First-principles data

We ran ωB97M-V//ωB97X-D3(BJ) on dissociative ionization of gas-phase GeHF by electron impact to give GeF⁺ + H + 2e⁻ (remark: not checked against measurements) and found that its minimum energy thermochemically required for the reaction at 0 K is 10.23 eV. We ran r²SCAN-D4//ωB97X-D3(BJ) on the gas-phase dissociative electron attachment e⁻ + GeMe3(NC4H8) → GeMe3 + NC4H8⁻ (ligand: pyrrolidino) (remark: not checked against measurements) and found that its minimum energy thermochemically required for the reaction at 0 K is 2.46 eV. When the gas-phase dissociative ionization e⁻ + AlCl3(thf) → AlCl2(thf)⁺ + Cl + 2 e⁻ (thf: tetrahydrofuran) is calculated with B2GP-PLYP-D3(BJ)//ωB97X-D3(BJ) (remark: not checked against measurements), the minimum energy thermochemically required for the reaction at 0 K is 10.92 eV. We ran PBE0-D3(BJ)//ωB97X-D3(BJ) on the gas-phase ion-pair formation e⁻ + SnCl4(NCMe) → SnCl3(NCMe)⁺ + Cl⁻ + e⁻ (NCMe: acetonitrile) (remark: not checked against measurements) and found that its minimum energy thermochemically required for the reaction at 0 K is 6.57 eV. When the gas-phase dissociative ionization e⁻ + GeEt3 → GeEt2 + C2H5⁺ + 2 e⁻ is calculated with B2GP-PLYP-D3(BJ)//ωB97X-D3(BJ) (remark: not checked against measurements), the minimum energy thermochemically required for the reaction at 0 K is 10.03 eV. We ran CCSD(T)//ωB97X-D3(BJ) on the gas-phase ion-pair formation e⁻ + SiH3(vinyl) → SiH2(vinyl)⁺ + H⁻ + e⁻ (remark: not checked against measurements) and found that its minimum energy thermochemically required for the reaction at 0 K is 10.29 eV. We ran PBE0-D3(BJ)//ωB97X-D3(BJ) on the loss of Br⁻ from CHCl₂Br on gas-phase electron attachment to leave neutral CHCl₂ (remark: not checked against measurements) and found that its minimum energy thermochemically required for the reaction at 0 K is -0.84 eV. When the gas-phase dissociative electron attachment e⁻ + BF2I → BFI + F⁻ is calculated with ωB97M-V//ωB97X-D3(BJ) (remark: not checked against measurements), the minimum energy thermochemically required for the reaction at 0 K is 3.83 eV. We ran CCSD(T)//ωB97X-D3(BJ) on the gas-phase dissociative ionization e⁻ + PH2(OMe) → PH(OMe)⁺ + H + 2 e⁻ (remark: not checked against measurements) and found that its minimum energy thermochemically required for the reaction at 0 K is 11.13 eV. We ran r²SCAN-D4//ωB97X-D3(BJ) on the gas-phase dissociative electron attachment e⁻ + Ta(OEt)3 → Ta(OEt)2 + OEt⁻ (remark: not checked against measurements; a ground state's spin is unsure) and found that its minimum energy thermochemically required for the reaction at 0 K is 3.12 eV. We ran ωB97M-V//ωB97X-D3(BJ) on the gas-phase dissociative electron attachment e⁻ + AsMe2 → AsMe⁻ + CH3 (remark: not checked against measurements) and found that its minimum energy thermochemically required for the reaction at 0 K is 1.84 eV. We ran r²SCAN-D4//ωB97X-D3(BJ) on the gas-phase dissociative ionization e⁻ + SiH2(NHtBu) → SiH2⁺ + NHtBu + 2 e⁻ (remark: not checked against measurements) and found that its minimum energy thermochemically required for the reaction at 0 K is 12.25 eV.